When Co2HfSi2 (space group I4/mmm) is calculated with r²SCAN+rVV10, the density of states within about 0.4 eV of the Fermi level is 0.468 states/eV per atom.